Simulation summary

crystal & system & method & remark & result \\
\hline
reaction Al(CH3CH(CH2)CH3)2(iPr-amd)* → Al(CH3CH(CH2)CH3)2* + iPr-amd* on Al/Cu-terminated η2-CuAl(001) (axes b < c < a) & iPr-amd: N,N'-diisopropylacetamidinate & rev-vdW-DF2 & this method puts whole depositions too far uphill & reaction energy at infinite separation of the adsorbed species -0.59 eV \\
clean MgO(100) & ligand transfer O* + NbCl5 → O-NbCl4* + Cl*, which hands Cl to a top Mg atom (originally bonded to 5 O), 1.41 nm² cell & r2SCAN+rVV10 & not checked against measurements; the ligand ends on another atom & ΔE from the separated reactants to the product -1.39 eV \\
reaction Zr(Cp)* + H* → Zr* + CpH* on Al-terminated D023-ZrAl3(110) & - & RPBE//rev-vdW-DF2 & this method puts whole depositions too far uphill & reaction energy at infinite separation of the adsorbed species 2.21 eV \\
reaction NH3* + O* → NH2* + OH* on Rh(111) precovered with 9.9 O per nm² & 1.01 nm² cell & optB88-vdW//rev-vdW-DF2 & not checked against measurements; the layer rearranges into a higher form than its reference, and a lower one may exist; the search may have missed a lower arrangement of the layer & reaction energy at infinite separation of the adsorbed species 0.86 eV \\
otherwise H-covered Si(001)-2×1 & reaction Al(CH3)3(g) → Al(CH3)2* + CH3* (dissociative adsorption) at neighbouring atoms of two dimers in one row (bare Si and bare Si), 2.36 nm² cell & ωB97M-V//r2SCAN+rVV10 & not checked against measurements & ΔE_rxn from the separated reactants to the product -3.07 eV \\
the reaction TiCl4* + H* → TiCl3* + HCl* on Si/Ti-terminated Ti5Si3(0001) & - & rev-vdW-DF2 & this method puts whole depositions too far uphill; the program warned about an electronic state & reaction energy at infinite separation of the adsorbed species 1.40 eV \\
reaction NH3* + I* → NH2* + HI* on the W(110) surface & - & rev-vdW-DF2 & not checked against measurements & reaction energy at infinite separation of the adsorbed species 1.52 eV \\
Al(CH2CHCH2)Cl2* → Al(CH2CHCH2)Cl* + Cl* on the Al-terminated Ni2Al3(10-11) surface & - & optB88-vdW//rev-vdW-DF2 & this method puts whole depositions too far uphill & reaction energy at infinite separation of the adsorbed species -0.37 eV \\